β-Si3N4 (space group P63/m), Cr on Si's site, charge -2, spin 2, about Cs symmetry, nucleus: Si with 4 N at 1.66 to 1.75 Å, 3.11 Å from the atom with the most spin, mean of 2 alike by PBEsol on HSE06 geometries => spin-up minus spin-down electron count in the atom's Voronoi cell 0.020 electrons
the gas-phase reaction GeCl(NMe2)3 → Ge(NMe2)3 + Cl by r2SCAN-D4//PBE0-D3(BJ) => BDE at 298 K 391.8 kJ/mol
melt-quenched amorphous InGaZnO4 (quench rate 270 K/ps), O atom (of those within 4 Å) whose 1s level changes most at interstitial H (charge -1) by r²SCAN (remark: such values missed their lab check; a learned potential made the glass; some sites aren't minima in HSE06; some sites include a lasting rearrangement of the glass; most sites probably have a lower form) => ¹⁷O NMR quadrupolar coupling magnitude abs(C_Q), averaged over 32 sites 4.16 MHz, minimum absolute nuclear quadrupole coupling constant C_Q of oxygen-17 among 32 sites 1.65 MHz, largest absolute ¹⁷O quadrupole coupling constant C_Q among 32 sites 6.39 MHz, 1σ dispersion in the magnitude of C_Q (e²qQ/h) for ¹⁷O over 32 sites 1.54 MHz, unsigned ¹⁷O QCC (C_Q), avg. of the 3 O(1 Ga, 3 Zn) sites 2.74 MHz, unsigned ¹⁷O QCC (C_Q), avg. of the 6 O(2 In, 1 Ga) sites 5.17 MHz
4H-SiC, (F_C–V_C) defect complex, 4H polytype, charge +1, Cs symmetry by PBEsol at r2SCAN's lattice => bond length r(F–Si) in the defect centre 1.653 Å
wet-chemical oxidation of the Ge-Si bond in SiGe (Ge(SiH3)(OH)2-SiH3 cluster) by F⁻-containing aqueous H2O2, 3 further explicit waters, etchant at 1 mol/L, its parts already together, multistep oxidation by LC-ωPBE-D3(BJ)/SMD//B3LYP-D4 (remark: this method missed its lab check) => ΔG of the reactant complex vs. separated reactants (25 °C) 16.1 kJ/mol, Gibbs free energy of the first intermediate (bond intact) relative to the separated reactants at 25 °C 21.7 kJ/mol, Gibbs energy of the second transition state relative to the separated reactants (Si-O forms, Ge-Si breaks and H transfer, 25 °C) 65.5 kJ/mol, ΔG of IM2 relative to isolated reactants at 25 °C (bond broken, vacated site empty) 34.7 kJ/mol, G(TS3, Si-F breaking) − ΣG(isolated reactants) at 25 °C 88.3 kJ/mol, Gibbs energy of the third intermediate relative to the separated reactants (with the bond broken and nothing in its place, 25 °C) 65.4 kJ/mol
SiO2-on-Si3N4 structure (model no. 2), N dangling bond (backed by two Si) (charge 0; spin moment 1 μB; 5.1 Å into the amorphous Si3N4 from the interface; nearest its centre are N at 0.0 Å, Si at 1.7 Å and Si at 1.7 Å) in a stack by PBEsol on HSE06 geometries (remark: atoms' shifts narrowly missed their lab check; one small model of the interface) => defect-induced Si 2p XPS binding energy shift in the initial-state approximation for the one atom of the higher-valued of 2 types located 3.7 Å from the center of the defect 0.08 eV, initial-state N 1s binding energy shift due to the defect, for a single atom 3.7 Å from the defect centre -0.15 eV, initial-state Si 2p binding energy shift due to the defect, for a single atom 3.8 Å from the defect centre 0.09 eV
Co(CO)3(NO) adsorbed on Al/Co-terminated CoAl(110) by detailed balance with unit sticking on RPBE//rev-vdW-DF2 (remark: the same calculation in rev-vdW-DF2 missed its lab check on binding energies; some starts fell apart, so it may be short-lived) => log10 of the desorption rate constant in s⁻¹ at 200 °C 7.0, log10 of the desorption rate constant in s⁻¹ at 300 °C 9.0, log10 of the desorption rate constant in s⁻¹ at 400 °C 10.3
gas-phase dissociation InCl2(Me-amd)⁺ → InCl2 + Me-amd⁺ (rearranged), Me-amd: N,N'-dimethylacetamidinato by ωB97M-V//ωB97X-D3(BJ) (remark: not checked against measurements) => D(0 K) 3.61 eV